Calculations on the (100) ZnRh2Ta surface (I4/mmm) (8.1 Å film) with DFT (PBEsol) yield a surface energy per unit area of 2.62 J/m2.